{"formula": "Pb3O4", "sg": "Pbam", "case": "Na(Pb) (site 1 of 2), on 1 of 12 sublattice sites", "xc": "r²SCAN", "calculated maximum gap around the Fermi energy [eV]": 0.955, "calculated HOMO-LUMO gap [eV]": 0.000, "expt.": "undoped Pb3O4 (red lead, P42/mbc): band gap = 2.25 eV"}
{"formula": "AuMgKSe2", "sg": "P2/c", "case": "neutral Mg(Au), 30-atom host supercell", "xc": "r²SCAN", "average displacement of first-nearest-neighbor atoms away from the defect site [Å]": -0.238, "maximum host-atom displacement Δr_max [Å]": 1.020}
{"formula": "CoPd4Ni3", "sg": "P3m1", "xc": "PET-OMat-S (machine-learned potential)", "elastic constant C44 [GPa]": 42.46, "VRH Poisson's ratio": 0.356, "polycrystalline longitudinal sound velocity [km/s]": 4.936, "vt (polycrystal) [km/s]": 2.332, "Debye temperature ΘD from the average sound velocity [K]": 330.1}
{"formula": "H6AlO4Br", "sg": "C2/c", "case": "Te substituting for Br, 1 in 4", "xc": "r²SCAN", "substitutional energy [eV]": 3.06}
{"formula": "ZrRh6Ge4", "sg": "P-6m2", "xc": "r²SCAN", "ΔHf [eV per atom]": -0.68}
{"formula": "AlGa3P2As2", "sg": "I4/mmm", "xc": "WC", "density of states within about 0.4 eV of the Fermi energy [states/eV per atom]": 0.464}
{"formula": "Pd6TaCa", "sg": "P4/mmm", "case": "In(Pd) (next to 4 Ca and 8 Pd), on 1 of 24 sublattice sites", "xc": "r²SCAN", "remark": "doubtful", "density of states within about 0.4 eV of the Fermi energy [states/eV per atom]": 0.192}
{"formula": "(001)-oriented CoV11 surface", "sg": "Immm", "case": "film thickness 6.1 Å", "xc": "GGA-PBEsol", "surface energy per unit area [J/m2]": 3.04}
{"formula": "(11-20)-oriented TlY2RbS4 surface", "sg": "P-6m2", "case": "film thickness 6.0 Å", "xc": "HSE", "surface energy per unit area [J/m2]": 0.66}
{"formula": "Fe3NiN", "sg": "Pm-3m", "xc": "r²SCAN", "total magnetic moment per atom [Bohr magnetons per atom]": 1.77, "expt.": "saturation moment per atom = 1.44 μB"}
{"formula": "Y3NiIn5", "sg": "P-62m", "case": "(10-10) surface, 6.4 Å film", "xc": "vdW-DF-cx", "work function φ [eV]": 3.34}
{"formula": "Ba2AgSbO6", "sg": "I4/m", "xc": "GGA-PBEsol", "ΔHf [eV per atom]": -1.78}
{"formula": "(110)-oriented CuRh3Sc4 surface", "sg": "P4/mmm", "case": "film thickness 11.2 Å", "xc": "r2SCAN+SOC", "remark": "doubtful: it includes the strain energy of another functional's geometry", "surface energy per unit area [J/m2]": 1.65}
{"formula": "ordered Hf0.2Ti0.8C", "sg": "I4/m", "case": "neutral V(C) (next to 1 Hf and 5 Ti), 40-site supercell, all Δμ = 0 relative to the elemental phases", "xc": "GGA-PBEsol", "defect formation enthalpy ΔHf [eV]": 0.73}
{"formula": "Bi2Sb4SeTe8", "sg": "C2/m", "case": "2D sheet, 2-layer", "xc": "PBEsol+D3(BJ)", "EA [eV]": 4.54}
{"formula": "Pd6AuIn8", "sg": "R-3", "xc": "WC", "density of states within about 0.4 eV of the Fermi energy [states/eV per atom]": 0.366}